Computed values

Task: estimate the DFT (r2SCAN) result for orthorhombic TmScPt [Pnma, #62].
Answer: heat of formation -1.10 eV/atom

Q: What does DFT (r2SCAN) give for Rb2CaH4 [I4/mmm]?
A: The heat of formation is -0.43 eV/atom.

Task: estimate the DFT (r2SCAN) result for hexagonal Ir₆Sn₃B₂Sb₂ [P6̄2m, #189].
Answer: heat of formation -0.22 eV/atom

Task: estimate the DFT (r2SCAN) result for Ra2PdAu [P21/m].
Answer: heat of formation -0.60 eV/atom

Task: estimate the DFT (r2SCAN) result for orthorhombic KNiAs [Pnma, #62].
Answer: heat of formation -0.44 eV/atom

Task: estimate the DFT (r2SCAN) result for trigonal Ta₅Ni₆Sn₆ [P31m, #157].
Answer: heat of formation -0.13 eV/atom

Q: What does DFT-PBEsol give for trigonal Rh₂Cu [P3̄m1, #164]?
A: The heat of formation is 0.03 eV/atom.

Task: estimate the r2SCAN+rVV10 result for trigonal Pt₂Ga₃ [P3̄m1, #164].
Answer: heat of formation -0.63 eV/atom

Task: estimate the r2SCAN+rVV10 result for monoclinic Bi₂MgS₄ [C2/m, #12].
Answer: heat of formation -0.79 eV/atom

Q: What does DFT (r2SCAN) give for Rb2SrCl4 [C2]?
A: The heat of formation is -2.48 eV/atom.

Task: estimate the DFT (r2SCAN) result for tetragonal TiSnO₃ [I4/m, #87].
Answer: heat of formation -2.51 eV/atom

Task: estimate the DFT (r2SCAN) result for RuRhGeAs3 [Pm].
Answer: heat of formation -0.41 eV/atom